monoclinic CdHfSi2O7 (C2) by PBEsol → directional harmonic mean hole mass ⟨1/m_h*⟩⁻¹ 2.101 m_e
tetragonal ordered Sn0.25Si0.75 (P-4m2) by rSCAN → computed minimum vertical band gap 0.676 eV